Calculated properties

| formula | symmetry | system | functional | remark | result |
|---|---|---|---|---|---|
| chalcopyrite cadmium germanium phosphide | - | point defect Ta_Ge, 1 in 8 | DFT (LDA) | - | net spin magnetisation per cell 0.916 μB; maximum local spin moment 0.388 μB |
| Cu2Li2O6Te | C2/m, #12 | neutral point defect V_Cu, 33-atom cell | RS-DDH | - | net spin magnetisation per cell 1 μB; maximum local spin moment 0.720 μB |
| SrSnO3 | Imma | P substituting for O (4-fold site), 4.17% P | mBEEF | - | net spin magnetisation per cell 1 μB; maximum local spin moment 0.353 μB |
| MgO8Zn7 | Cm, #8 | neutral point defect V_Zn (site 1 of 5), 32-atom cell | BLYP | - | net spin magnetisation per cell 1.918 μB; maximum local spin moment 0.400 μB |
| Ga4Al3P7 | I-4m2 | Si substituting for P (site 3 of 4), 14.3% Si | DFT (LDA) | doubtful | net spin magnetisation per cell 0.143 μB; maximum local spin moment 0.035 μB |
| CaNiO8Sc4 | R3m, #160 | point defect N_O (next to 1 Ni and 3 Sc), 1 in 16 | DFT-PBEsol | - | net spin magnetisation per cell 3 μB; maximum local spin moment 1.498 μB |
| Cd2HgTe4Zn | Amm2, #38 | vanadium dopant on a Zn site, 1 in 4 | r²SCAN+D3(BJ)-ATM | - | net spin magnetisation per cell 3 μB; maximum local spin moment 2.664 μB |
| HgRhF6 | R-3 | neutral Hg vacancy, 32-atom cell | r²SCAN+rVV10 | - | net spin magnetisation per cell 6 μB; maximum local spin moment 0.908 μB |
| magnesium pyrosulfate | P-1, #2 | vanadium dopant on a S site (4-fold site), 1 in 8 | MGGAC | - | net spin magnetisation per cell 0.998 μB; maximum local spin moment 0.703 μB |
| Ga3Ge2O14Sr3Ta | P321, #150 | point defect Pb_Ga, 1 in 6 | BLYP | - | net spin magnetisation per cell 1 μB; maximum local spin moment 0.231 μB |
| Cl6FeFr2Na | Fm-3m, #225 | neutral point defect O_i, 30-atom cell | DFT-PBEsol | - | net spin magnetisation per cell 17 μB; maximum local spin moment 3.894 μB |
| GeO8Si2Sn | P-4, #81 | point defect N_O (next to 1 Si), 1 in 16 | DFT-PBEsol | - | net spin magnetisation per cell 1 μB; maximum local spin moment 0.601 μB |
| AlInN2 | Pmn21, #31 | neutral point defect V_In (site 2 of 2), 32-atom cell | DFT-PBEsol | - | net spin magnetisation per cell 3 μB; maximum local spin moment 0.541 μB |
| Ca2CoPt3Si4 | P-4m2, #115 | neutral point defect V_Si (site 2 of 3), 30-atom cell | DFT (r2SCAN) | doubtful | net spin magnetisation per cell 2.763 μB |
| Ag5F8In | I-4, #82 | neutral point defect V_Ag (4-fold site), 28-atom cell | SCAN+rVV10 | - | net spin magnetisation per cell 1 μB; maximum local spin moment 0.530 μB |
| Se6Sn2Zr | P-3m1, #164 | point defect P_Se (site 3 of 3), 1 in 24 | rVV10 | doubtful | net spin magnetisation per cell 0.933 μB |
| ramsdellite titania | Pnma, #62 | point defect Cu_Ti, 1 in 8 | DFT-PBEsol | - | net spin magnetisation per cell 1 μB; maximum local spin moment 0.375 μB |
| CoPt7 | Fm-3m, #225 | point defect Cu_Co, 1 in 4 | hybrid DFT (HSE06) | doubtful | net spin magnetisation per cell 18.96 μB |
| Bi2OS2 | Cmc21, #36 | point defect Sn_Bi (3-fold site), 1 in 12 | DFT-PBEsol | doubtful: the moment doesn't fit the electron count, so bands are partly filled on this k-mesh | net spin magnetisation per cell 0.678 μB; maximum local spin moment 0.085 μB |
| epsilon-iron monosilicide | - | point defect Ir_Si, 12.5% Ir | DFT-PBEsol | doubtful: the moment doesn't fit the electron count, so bands are partly filled on this k-mesh | net spin magnetisation per cell 7.567 μB; maximum local spin moment 1.538 μB |
| delafossite CuGaO2 | R-3m | Na substituting for Ga, 7.69% Na | r²SCAN+D4 | - | net spin magnetisation per cell 2 μB; maximum local spin moment 0.172 μB |
| YSc2AlO6 | R3 | neutral Al vacancy, 40-atom cell | DFT (r2SCAN) | - | net spin magnetisation per cell 3 μB; maximum local spin moment 0.596 μB |
| BaFe2F8 | C2 | Cl substituting for F (site 2 of 4), 1 in 24 | mBEEF | - | net spin magnetisation per cell 0.004 μB; maximum local spin moment 4.248 μB |
| As2Br2MoW | P3m1, #156 | neutral point defect V_As (next to 3 Mo), 24-atom cell | r²SCAN+D3(BJ) | doubtful: the moment doesn't fit the electron count, so bands are partly filled on this k-mesh | net spin magnetisation per cell 1.126 μB; maximum local spin moment 0.406 μB |
| europium hydride chloride | P4/nmm, #129 | point defect La_Eu, 1 in 8 | PBEsol+SOC | doubtful | net spin magnetisation per cell 48.84 μB; maximum local spin moment 6.600 μB; largest single-atom μ_orb (magnitude) 0.124 μB |
| Ba4Bi2O | P21/m, #11 | neutral point defect V_Bi (8-fold site), 28-atom cell | r²SCAN+D3(BJ) | - | net spin magnetisation per cell 1 μB |
| CaCoLa2O6 | R-3, #148 | neutral point defect Ca_La, 30-atom cell | HISS | - | net spin magnetisation per cell 4 μB; maximum local spin moment 2.112 μB |
| rutile-type iridium dioxide | - | point defect Re_Ir, 1 in 8 | LAK | doubtful | net spin magnetisation per cell 0.531 μB |
| HfPtS3Se | - | point defect P_Se in a sheet, 16.7% P | r²SCAN+D3(BJ) | - | net spin magnetisation per cell 1 μB; maximum local spin moment 0.411 μB |
| Al2As4Ga5Sb3 | P1, #1 | neutral point defect Sb_Al (next to 3 As and 1 Sb), 42-atom cell | DFT (LDA) | doubtful | net spin magnetisation per cell 0.294 μB; maximum local spin moment 0.076 μB |
| BK2NaP2 | C2/m, #12 | point defect Sr_K (6-fold site), 1 in 12 | DFT-PBEsol | doubtful: the moment doesn't fit the electron count, so bands are partly filled on this k-mesh | net spin magnetisation per cell 0.735 μB; maximum local spin moment 0.038 μB |
| MgAu2O4 | C2/c | neutral Au vacancy, 28-atom cell | DFT-PBEsol | doubtful: it relaxed to a cell whose proportions differ from the given one's by over 8% | net spin magnetisation per cell 3 μB; maximum local spin moment 0.549 μB |